BEEF-vdW predicts that Li6AgPdGa4Al6 [P-62m, hexagonal] has an E_f of -0.28 eV per atom.
LAK gives FrICl2 [R-3m] (remark: doubtful: it includes the strain energy of another functional's geometry) an E_f of -1.40 eV per atom.
HSE06 gives Li2S [Pnma, orthorhombic] a calculated band gap E_g of 4.93 eV.
rev-vdW-DF2 predicts that Hf2STe3 [P-3m1] has a stiffness matrix element C44 of 11.00 GPa and a Voigt-Reuss-Hill Poisson ratio ν_VRH of 0.206.
TASK gives V7Rh [Im-3m, cubic] a density of states N(E) averaged over approximately E_F ± 0.4 eV of 1.140 states/eV per atom.
PBEsol predicts that NaLiAl2Se4 [I-4, tetragonal] has an electron effective mass m* of 0.24 m_e.
rVV10 predicts that the point defect Se(S) (site 4 of 4) in TaS4 [C2/c, monoclinic] (1 of 32 replaced) (remark: doubtful: the cell isn't fully relaxed) has a density of states N(E) averaged over approximately E_F ± 0.4 eV of 0.123 states/eV per atom.
r2SCAN predicts that a neutral Sn-on-Ag antisite (site 1 of 2) in Ag2CuSnS4 [I-4] (32-atom cell) has an average outward breathing displacement of the defect's nearest neighbours of -0.040 Å and a maximum host-atom displacement Δr_max of 0.161 Å.
r2SCAN gives the (001) facet of wolframite InNbO4 (5.1 Å thick film) a valence band maximum below the vacuum level of 7.22 eV.
AM05 predicts that Sb substituting for Bi in Cu2BiO4 [C2/c] (1 in 4) has a density of states N(E) averaged over approximately E_F ± 0.4 eV of 0.464 states/eV per atom, a DOS spin polarization near E_F of 2.84 %, a total spin magnetic moment of the cell of 2.029 Bohr magnetons and a maximum atom-resolved spin moment of 0.318 Bohr magnetons.
r2SCAN gives the (100) facet of Zr2Al3 [Fdd2, orthorhombic] (11.9 Å thick film) a density of states N(E) averaged over approximately E_F ± 0.2 eV of 0.601 states/eV per atom.
HSE06 predicts that the point defect Al(Si) (site 4 of 5) in Sn5Ge2Si5 [Pm, monoclinic] (10% Al doping) has a density of states N(E) averaged over approximately E_F ± 0.4 eV of 0.128 states/eV per atom.
r2SCAN predicts that the (110) facet of Pt5Au [P4/mmm, tetragonal] (9.9 Å thick film) has a mean nearest-neighbour distance of 2.752 Å, a distance between the top and bottom atomic planes of the slab of 8.270 Å and a closest atom–atom distance of 2.718 Å.
PET-OMAD-S (machine-learned potential) gives the point defect Sr(Nb) in cubic Nb3Sn (1 of 24 replaced) an energy of substitution of 2.64 eV.
r2SCAN predicts that the (0001) facet of Sn2Se3 [R-3c, rhombohedral] (9.7 Å thick film) has a WF of 4.77 eV.
r2SCAN gives the (001) surface of HfCo4Ge6 [I-42m] (8.5 Å film) a density of states N(E) averaged over approximately E_F ± 0.2 eV of 0.499 states/eV per atom.
r2SCAN+SOC gives Pt8Ga [I4/mmm, tetragonal] a density of states N(E) averaged over approximately E_F ± 0.4 eV of 0.896 states/eV per atom.
PBEsol predicts that In3AlGa3P2As5 [Cm, monoclinic] has an E_f of -0.28 eV per atom.
BLYP predicts that a (001) surface slab of MgRuO4 (≈10-Å-thick layer, indices in the ordered crystal's lattice basis) (remark: doubtful: the cells may be in different spin or electronic states, so their differences needn't come from the stated change) has a density of states N(E) averaged over approximately E_F ± 0.2 eV of 0.668 states/eV per atom.
r2SCAN+rVV10 predicts that MnS [I-4m2, tetragonal] has a maximum atom-resolved spin moment of 4.241 Bohr magnetons. As measured, MnS (α, Fm-3m) has an ordered moment of 5 μB (for Mn, low temperature, neutron diffraction).
EAM (force field) gives Ta2W2Mo [R-3m, rhombohedral] (remark: without LO-TO splitting) a highest optical phonon frequency at Γ of 214 cm⁻¹.
r2SCAN+rVV10 gives the point defect In(Co) in double perovskite La2CoPtO6 (1 of 4 replaced) a total spin magnetic moment of the cell of 8 Bohr magnetons and a maximum atom-resolved spin moment of 2.556 Bohr magnetons.
HSE06 gives the (101) facet of Mn3B2 [P4/mbm, tetragonal] (5.1 Å thick film) (remark: doubtful) a WF of 4.00 eV.
r2SCAN gives Zr2SiGe [Pmc21] a length of lattice vector a of 3.848 Å, a lattice parameter b of 5.362 Å, a length of lattice vector c of 7.055 Å, a ρ_calc of 6.460 g/cm³, a mean nearest-neighbour distance of 2.644 Å and an average distance from Si to its 9 nearest neighbors of 2.751 Å.